[PBEsol on HSE06 geometries] GaN, Mn-on-Ga substitution neighboring a B-on-Ga substitution (MnGa–BGa), charge +1, spin 3/2, about C1 symmetry, nucleus: Ga with 4 N at 1.93 to 2.00 Å, 3.11 Å from the atom with the most spin: CQ(⁶⁹Ga) = 14.8 MHz, Voronoi spin population of the atom = 0.011 electrons
[HSE06] beta-Ga2O3, Ca-on-Ga substitution (CaGa), charge +1, spin 1, on the Ga site with 6 O at a mean 2.00 Å, about C1 symmetry, nucleus: Ga with 4 O at 1.81 to 1.88 Å, 4.99 Å from the atom with the most spin: CQ(⁶⁹Ga) = 33.9 MHz, EFG asymmetry (Vxx − Vyy)/Vzz = 0.69, Voronoi spin population of the atom = -0.004 electrons, l = 0 projected spin population in the atom's PAW sphere = -0.003 electrons, atomic p spin population ρp (PAW sphere) = -0.006 electrons, atomic d spin population ρd (PAW sphere) = 0.003 electrons
[PBEsol on HSE06 geometries] α-Al2O3 [R-3c], Ga on Al's site next to Ge on Al's site, charge 0, spin 1/2, about C3 symmetry, nucleus: Ga with 6 O at 1.90 to 2.05 Å, part of the defect, 2.79 Å from the atom with the most spin (remark: this charge is never the stable one): CQ(⁶⁹Ga) = 11.1 MHz, Voronoi spin population of the atom = -0.001 electrons
[r2SCAN on HSE06 geometries] InGaZnO4 [P2/m], Re-on-Ga substitution (ReGa), Ga and Zn ordered in rows, charge +2, spin 1, about Cs symmetry, nucleus: Ga with 4 O at 1.85 to 1.91 Å, 3.26 Å from the atom with the most spin: CQ(⁶⁹Ga) = 11.1 MHz, Voronoi spin population of the atom = 0.010 electrons
[HSE06] 4H-SiC, vanadium-on-Si substitution neighboring a Ga-on-Si substitution, 4H polytype, charge -1, spin 1/2, on the hexagonal site of Si and the quasi-cubic site of Si, about Cs symmetry, nucleus: Ga with 4 C at 1.99 to 2.02 Å, part of the defect, 3.08 Å from the atom with the most spin: CQ(⁶⁹Ga) = 11.8 MHz, EFG asymmetry (Vxx − Vyy)/Vzz = 0.31, Voronoi spin population of the atom = -0.003 electrons, atomic p spin population ρp (PAW sphere) = -0.003 electrons, atomic d spin population ρd (PAW sphere) = -0.001 electrons
[DD-PBE0 on HSE06 geometries] C [Fd-3m], Ga on a lattice site (GaC), charge 0, spin 1/2, about C3v symmetry, nucleus: Ga with 4 C at 1.78 to 1.86 Å, part of the defect, 1.86 Å from the atom with the most spin: CQ(⁶⁹Ga) = 84.1 MHz, Voronoi spin population of the atom = 0.076 electrons